DFT results

Formula	Symmetry	Case	Functional	Remark	Result
Nb5Si3	Fmmm	Au substituting for Si (site 2 of 3), 1 in 12	HSE06	-	density of states within about 0.4 eV of the Fermi level 0.273 states/eV per atom
La2PtAs2	P63/mmc	(10-10) surface, 7.5 Å film	HSE06	-	work function 3.22 eV
BaCaZn	-	(100) slab, film thickness ~14 Å, plane indexed on the ordered lattice, Cd replacing the outermost Ca atoms	HSE06	-	calculated band gap 0.00 eV
Pt5Pd7	No. 8	neutral Pd vacancy (site 2 of 7), supercell size: 36 atoms	r2SCAN	-	mean outward shift of the defect site's first shell of neighbours -0.056 Å; largest shift of a host atom 0.069 Å
InGaSe3	Cmc21	sheet, 1 layer	rVV10	-	mean electron effective mass 0.19 electron masses
CaZnPb	-	(10-10) slab, thickness ≈ 12 Å, In substituted for the outermost Zn	r2SCAN	-	calculated band gap 0.00 eV
Zr5Fe2Pd	No. 140	substitutional Ni impurity at the Fe site, site fraction 1/8	r2SCAN	-	lattice constant a 7.283 Å; lattice constant c 11.22 Å; mean distance from the doped site to its 9 nearest neighbours 2.734 Å; change in volume per atom 0.222 %
CuFeCl3Br	P1	neutral Cl vacancy (site 3 of 3), 24-atom cell	PBEsol	doubtful: the moment doesn't fit the electron count, so bands are partly filled on this k-mesh	net spin moment of the cell 0.511 μB; largest spin moment on one atom 3.529 μB
MgNbPd6	No. 123	neutral Pd vacancy (next to 4 Mg and 8 Pd), relative to the pure elements, supercell of 32 atoms	SevenNet-0 (machine-learned potential)	-	formation energy 1.05 eV
Sc4As3Te	No. 194	-	r2SCAN	-	lattice constant a 3.938 Å; lattice constant c 25.80 Å
TiAuZnGa	Pmmm	neutral Au vacancy, 32-atom cell, from the pure elements	PET-OMAD-S (machine-learned potential)	-	formation energy 1.57 eV
PtMn	P4/mmm	-	PBEsol+DMFT	not the ground state	largest lasting moment of a d shell in the paramagnet 3.901 μB; largest instantaneous moment of a d shell 4.009 μB
thortveitite-type scandium pyrogermanate	-	substitutional Li impurity at the Ge site, 12.5% Li doping	r2SCAN	-	net spin moment of the cell 3 μB; largest spin moment on one atom 0.694 μB
MgSnGe2O6	C2/c	(001) surface, 8.0 Å film	LDA	-	calculated smallest direct gap 2.371 eV
ordered Hf1.5Zr0.5Rh(110) surface	No. 123	slab thickness = 9.2 Å	r2SCAN	-	density of states within about 0.2 eV of the Fermi level 0.720 states/eV per atom
nickel(II) telluride (NiTe)	No. 160	substitutional S impurity at the Te site, site fraction 1/15	r2SCAN	-	substitution energy -0.10 eV